Simulation summary

| Compound | Space group | Method | Result |
|---|---|---|---|
| chromium nickel arsenide CrNiAs2 | Pnnm, No. 58 | r2SCAN | Fermi-level DOS projected onto Cr 3d orbitals (per eV per Cr atom) 0.47; Fermi-level DOS projected onto Ni 3d orbitals (per eV per Ni atom) 0.63; Fermi-level DOS projected onto As 4s orbitals (per eV per As atom) 0.032; Fermi-level DOS projected onto As 4p orbitals (per eV per As atom) 0.32 |
| C10H6BrN3S | P-1, No. 2 | r2SCAN+rVV10 | avg. Bader charge (C) 0.08 e; avg. Bader charge (H) 0.09 e; avg. Bader charge (N) -0.55 e; avg. Bader charge (S) 0.35 e; avg. Bader charge (Br) -0.02 e |
| potassium zinc scandium fluoride KZnScF6 | Imma, No. 74 | r2SCAN | VB1–VB2 splitting 0.63 eV |
| LaY2Ga intermetallic | P4/mmm, No. 123 | r2SCAN | heat of formation -0.3 eV per atom |
| In2GeSe4 | C2/m, No. 12 | r2SCAN+rVV10 | shear elastic modulus 24.5 GPa; elastic modulus (E) 63.6 GPa; negative ratio of transverse to axial strain 0.30; ρ_calc 5.89 g/cc; inverse volume compressibility 51.4 GPa; universal elastic anisotropy index 0.71 |
| ZnMnSnSe4 | Imma | r2SCAN | shear elastic modulus 25.8 GPa; elastic modulus (E) 68.1 GPa; negative ratio of transverse to axial strain 0.32; ρ_calc 5.54 g/cc; inverse volume compressibility 62.1 GPa; universal elastic anisotropy index 0.91 |
| NaCeBrCl4 | C2/m, No. 12 | HSE06 | calculated smallest direct gap 2.63 eV; calculated E_gap with SO coupling 2.45 eV; calculated smallest direct gap including spin–orbit coupling (SOC) 2.45 eV |
| Zn2VIO7 | Pc | r2SCAN | oxygen 2p occupation number per atom 5.0; centroid of the occupied O 2p PDOS (E_VBM = 0) -2.59 eV |
| bismuth rhenium oxide Bi2ReO6 | Aea2, No. 41 | r2SCAN | plasma energy 2.28 eV; rms Fermi velocity ⟨v_F²⟩^(1/2) 2.99 ×10⁵ m/s; figure of merit ρ_0λ 38.4 ×10⁻¹⁶ Ω m²; minimum plasma energy ħω_p 0.37 eV; maximum plasma energy ħω_p 2.82 eV; resistivity scaling figure of merit ρλ for the best axis 24.8 ×10⁻¹⁶ Ω m² |
| TiVMo4 intermetallic | P4/mmm, No. 123 | r2SCAN | free-carrier plasma energy without interband screening 6.51 eV; lowest bare plasma energy over all polarisations 5.29 eV; lowest plasmon energy ħω_pl 11.16 eV; LSPR quality factor −ε′/ε″ (λ = 633 nm) 0.03; fraction of incident sunlight absorbed by an opaque specimen 34 %; luminous transmittance of a 10 nm thick film 14 % |
| Th2Ta6O19 | P63/mcm | r2SCAN shifted to the HSE06 gap | refractive index perpendicular to the c axis at 589 nm 2.17; real part of the refractive index for E ∥ c at 589 nm 2.21 |
| Zn(NH3)CO3 | Pna21, No. 33 | r2SCAN+rVV10 | principal component of the electric field gradient at the zinc site 4.22 ×10²¹ V/m²; Zn quadrupolar asymmetry parameter η_Q 0.84; magnitude of the Zn quadrupole coupling constant 12.4 MHz; maximum zinc nuclear quadrupole resonance (NQR) frequency 3.38 MHz; principal component of the electric field gradient at the carbon site 2.92 ×10²¹ V/m²; C quadrupolar asymmetry parameter η_Q 0.11 |
| Mn5Sn intermetallic | Cmmm, No. 65 | r2SCAN | D(E_F) 0.48 per eV per atom |
| Mg3HfZr | P63mc | r2SCAN | density of states at the Fermi energy including spin-orbit interaction 0.66 per eV per atom; cohesive energy per atom with spin-orbit coupling (SOC) 3.25 eV per atom |
| Y3SbSe2 | Immm, No. 71 | HSE06 | calculated band gap 0.0 eV |
| OsTe2Cl12 | P-1 | r2SCAN+rVV10 | osmium 5d occupation number per atom 6.0; centroid of the occupied Os 5d PDOS (E_VBM = 0) -3.56 eV; tellurium 5s occupation number per atom 1.4; centroid of the occupied Te 5s PDOS (E_VBM = 0) -10.38 eV; tellurium 5p occupation number per atom 2.6; chlorine 3p occupation number per atom 5.3 |
| Rb3TaPoSe3 | R3m | r2SCAN+rVV10 | Ta–Se nearest-neighbor distance 2.39 Å; Ta–Po nearest-neighbor distance 2.76 Å; Rb–Se nearest-neighbor distance 3.46 Å |
| lanthanum cadmium arsenide La3Cd2As6 | C2/m, No. 12 | r2SCAN | mean atoms-in-molecules (AIM) basin volume for La 21.9 Å3; mean atoms-in-molecules (AIM) basin volume for Cd 21.3 Å3; mean atoms-in-molecules (AIM) basin volume for As 27.5 Å3 |
| C15H14INO | P21 | r2SCAN+rVV10 | C–H nearest-neighbor distance 1.08 Å; C–O nearest-neighbor distance 1.36 Å; C–N nearest-neighbor distance 1.37 Å; d_NN(C–C) 1.38 Å; C–I nearest-neighbor distance 2.11 Å |
| ZrOs | Pm-3m | r2SCAN | D(E_F) 0.18 per eV per atom |
| ordered Sr0.5Ca0.5AuGa | P-3m1, No. 164 | r2SCAN | bulk modulus 60 GPa |
| iron thorium sulfide FeTh2S5 | C2/c, No. 15 | r2SCAN | out-of-plane hole effective mass (⊥ ab) 2.8 m_0; m_h* (∥ a) 7.4 m_0; b-axis hole mass m_h,b 7.8 m_0 |
| Ba2Pt3Sn4Ge | P-4m2 | r2SCAN | heat of formation -0.8 eV per atom |
| Mn4OF6 | P42/nmc, No. 137 | r2SCAN+U | ratio of bulk to shear moduli (K/G) 2.73; longitudinal elastic wave velocity (v_l) 6.11 km/s; transverse sound velocity 3.03 km/s; Debye-averaged speed of sound 3.40 km/s; θ_D 442 K; amorphous limit of the lattice thermal conductivity 1.3 W/mK |